Simulation summary

* cubic rocksalt (B1) GaN with beryllium and silicon substituting 16.7% and 16.7% of the cations, respectively, σ = 0, single SQS configuration, Ga₃₂Be₈Si₈N₄₈: r2SCAN+rVV10 (remark: this method missed its lab check) energy relative to the wurtzite phase 880.6 meV per formula unit